Calculated properties

Task: estimate the PBEsol result for In2GaAs2Sb [P3m1].
Answer: V/N 28.3 Å³/atom

Q: What does PET-MAD-S 1.6 (machine-learned potential) give for a (010)-oriented surface of GaIn2AsP2 [Cc, No. 9] (6.2 Å film)?
A: The surface energy per unit area is 0.72 J/m².

Task: estimate the rSCAN result for Ba2LaCu3O7 [Pmmm] (remark: doubtful).
Answer: D(E) averaged from about 0.4 eV below to about 0.4 eV above EF 0.293 states/eV per atom

Q: What does LDA give for H(i)^{0} in FeZr2 [I4/mcm, No. 140] (24-atom cell, Zr-rich) (remark: doubtful: it includes the strain energy of another functional's geometry)?
A: The defect formation enthalpy ΔHf is -0.73 eV.